Simulation summary

crystal & space group & functional & remark & ΔE (vs. P-4m2 phase) [meV/atom] \\
\hline
Cd2SSe & P3m1 & PBEsol & - & 1.44 \\
orthorhombic BeZnTe2 & Pmc21 & HSE06 & doubtful: it includes the strain energy of another functional's geometry & -2.59 \\